[r2SCAN+rVV10 with HSE06 band edges] CaZnF4 (001) [I4_1/a]/calcium oxide (100) [Fm-3m] heterojunction: VBO (film relative to the substrate) = -4.02 eV, CBO (film relative to the substrate) = -1.51 eV
[r2SCAN+rVV10 with HSE06 band edges] sodium bromide (100) [Fm-3m]/praseodymium oxybromide (001) [P4/nmm] heterojunction (remark: 4f levels left out): VBO (film relative to the substrate) = 0.480 eV, CBO (film relative to the substrate) = 0.439 eV